DFT results

1. rhombohedral Ca3La3YS8 [R-3m]: r²SCAN+rVV10 bulk modulus B0 63 GPa